First-principles data

## Fe5PdNi6 [Immm]
WC results
net moment: 1.48 μB/atom